[PBE0-D3(BJ)//ωB97X-D3(BJ)] the gas-phase ligand exchange Ru(CH2CHCH2)2(cod) + SiH2Cl2 → Ru(CH2CHCH2)(cod)Cl + SiH2ClCH2CHCH2, cod: 1,5-cyclooctadiene (remark: not checked against measurements; part of the path wasn't followed, so the barrier may be higher): 298 K activation enthalpy for the singlet channel measured from the separated-reactant asymptote = 126.0 kJ mol⁻¹
[LAK with a full core hole on r2SCAN geometries] amorphous indium gallium oxide with an atomic In:Ga ratio of 1:2, O atom (neighbours Ga at 1.93 Å (which has 5 O), Ga at 2.04 Å (5 O), In at 2.28 Å (6 O), In at 2.32 Å (6 O)), quenched, defect-free, sample ID 4, 1 eV broadening applied, energy calibrant: measured ZnO peak (remark: such values missed their lab check; a learned potential made the glass): photon energy at which the O K-edge absorption cross section first reaches 0.25 Mb = 532.31 eV, centroid energy of the O K-edge absorption spectrum between 528 and 548 eV = 538.32 eV, energy of the 1st of 3 peaks in the oxygen K-edge X-ray absorption spectrum = 534.0 eV, O K-edge absorption peak energy (2nd of 3 peaks) = 538.2 eV, energy of the 3rd of 3 absorption maxima at the oxygen K edge = 545.8 eV
[r²SCAN] amorphous In-Zn oxide (In:Zn = 1:3), Zn atom (bonded to 4 O; 3.05 Å from the defect) at interstitial H (charge +1; as a hydroxyl; nearest metals Zn at 2.4 Å, Zn at 2.5 Å, Zn at 2.7 Å, In at 2.8 Å and Zn at 3.0 Å) (remark: not checked against measurements; a learned potential made the glass; without the cell's charged background, about 0.2 eV higher per unit of positive charge; with the core hole its sign may differ): Zn 1s binding energy shift in the initial-state approximation, relative to the Zn mean in the pristine film = -0.20 eV, change in the atom's initial-state Zn 1s binding energy on introducing the defect = 0.08 eV
[r2SCAN+rVV10//rev-vdW-DF2] CH2CHCH* + O* → CH2CCH* + OH* step on the (100) surface of Rh (remark: the same calculation in rev-vdW-DF2 missed its lab check): activation energy Ea (reference: reactants adsorbed separately) = 1.34 eV